Calculated properties

Formula	Space group	Case	Theory	Remark	Result
BaSrZr2As4O16	C2/m, No. 12	-	DFT-HSE06	-	mass per unit volume 4.215 g/cm³; mean NN distance 1.792 Å; lattice parameter a 17.63 Å; b 5.601 Å; length of lattice vector c 8.669 Å; ∠(a, c) of the conventional cell 117.6 °
In3GaAl4Sb3As5	Pm	-	DFT-PBEsol	-	calculated energy band gap 0.25 eV
tin ditelluride	P-3m1, No. 164	-	optPBE-vdW	-	DOS within ~0.2 eV of EF 0.626 states/eV per atom; average Fermi velocity 8.241 10⁵ m/s
Ca3FeN3	P6_3/m, No. 176	neutral Fe-site vacancy, 28-atom supercell, elemental reference states	r²SCAN+rVV10	-	formation enthalpy 4.06 eV
half-Heusler TiPtGe	F-43m	Zr substituting for Pt, 1 in 8	DFT-HSE06	-	net μ_spin per cell 4 μB; largest single-site spin moment (m_max) 0.685 μB
MgY6Ru5	Immm, No. 71	-	DFT-PBEsol	-	lowest zone-center optical phonon frequency (negative if imaginary) 86.39 cm⁻¹
Ca4PBr5	C2/m, No. 12	P-site Ge, 1 out of 4	DD-r²SCANH	-	calculated largest Eg near the Fermi energy 2.379 eV; calculated highest occupied to lowest unoccupied eigenvalue gap 2.379 eV; net μ_spin per cell 1 μB; largest single-site spin moment (m_max) 0.441 μB
TiTaRu6	P4/mmm	Pd substituting for Ru (next to 8 Ru and 4 Ti), 1 in 24	DFT-PBEsol	-	ΔE_sub -0.19 eV
Hf3Zr2S6Se4	P3m1, No. 156	neutral Zr-site vacancy (next to 6 S), 45-atom supercell, elemental reference states	r²SCAN+rVV10	doubtful: it includes the strain energy of another functional's geometry	formation enthalpy 7.77 eV
Cs3KAu4	Im-3m	-	AM05	doubtful: the gap is so narrow that the bands may be inverted	hole effective mass mh* harmonically averaged over directions 0.171 m_e
Mo4Cr9	R-3m	-	DFT-PBEsol	-	DOS within ~0.4 eV of EF 1.187 states/eV per atom
TiTaNb	P3m1	neutral Ta vacancy, 27-atom cell	DFT-PBEsol	-	DOS within ~0.4 eV of EF 1.435 states/eV per atom
α-CaB2H8	Fddd, No. 70	-	DFT-HSE06	-	calculated largest Eg near the Fermi energy 6.276 eV; calculated highest occupied to lowest unoccupied eigenvalue gap 6.276 eV
Y2IrNi3As4	P-4m2, No. 115	As-site Si (site 1 of 3), 1 out of 16	DFT-HSE06	-	DOS within ~0.4 eV of EF 0.322 states/eV per atom
KAg2	P63/mmc	(10-10) surface, 14.9 Å film	DFT-HSE06	doubtful: it includes the strain energy of another functional's geometry	E_surf 0.24 J m⁻²
Fr2NiCl6(110) surface	Fm-3m, No. 225	slab thickness = 3.6 Å	HISS+SOC	-	VBM depth below vacuum 7.90 eV
WNi3Pt3Cu5	Cm, No. 8	-	DFT-PBEsol	-	cell volume per atom 12.5 A^3/atom
Y3Fe4Ga4	I-43m	-	DFT (LDA)	-	total magnetic moment per atom 0.22 μ_B/atom
Au3Ag3Al2(10-10) surface	P-62m, No. 189	slab thickness = 12.5 Å	DFT-HSE06	-	calculated energy band gap 0.00 eV
magnesium heptaboride	Imma, No. 74	B-site Sn (site 5 of 5), 1 out of 56	DFT-PBEsol	doubtful: it relaxed to a cell whose proportions differ from the given one's by over 8%	ΔE_sub 6.27 eV
TiCo2B4	Immm, No. 71	neutral Co-site vacancy, 35-atom host supercell	r²SCAN+rVV10	-	DOS within ~0.4 eV of EF 0.406 states/eV per atom
ScZr2Al	P4/mmm, No. 123	Zr-site Hf, 25% Hf substitution	DFT-HSE06	-	DOS within ~0.4 eV of EF 0.847 states/eV per atom
Ge2Si5C5Sn2	R3m, No. 160	neutral interstitial Cu atom, 42-atom host supercell	DFT-r2SCAN	-	DOS within ~0.4 eV of EF 0.106 states/eV per atom
BaIr4In6(001) surface	I-42m, No. 121	slab thickness = 9.9 Å	DFT-r2SCAN	-	work function φ 4.02 eV
Cd3ZnTe4	Pmc21	neutral Te vacancy (site 4 of 4), 32-atom cell	DFT-HSE06	-	calculated largest Eg near the Fermi energy 1.639 eV; calculated highest occupied to lowest unoccupied eigenvalue gap 1.639 eV
ZrRuAl	Cmcm, No. 63	-	PET-MAD-S 1.6 (machine-learned potential)	-	bulk modulus B 145 GPa
Ba2SrTeO6	R-3, No. 148	Ba-site Y, 1 out of 8	DFT-HSE06	doubtful: it includes the strain energy of another functional's geometry	ΔE_sub 1.23 eV
Zr2InAl	Pmmm	(110) surface, 7.5 Å film	DFT-PBEsol	-	work function φ 4.14 eV
Hf5PtZn4(101) surface	P4/mmm, No. 123	slab thickness = 9.7 Å	DFT-r2SCAN	-	work function φ 4.18 eV
iridium monoboride(010) surface	Pnma, No. 62	slab thickness = 3.8 Å	HSEsol	-	calculated energy band gap 0.00 eV
Ti2Co2Cu(100) surface	P4/mbm, No. 127	slab thickness = 6.7 Å	DFT-r2SCAN	-	work function φ 3.71 eV
Nb11Mo	Cmmm	(010) surface, 6.9 Å film	DFT-PBEsol	-	work function φ 4.70 eV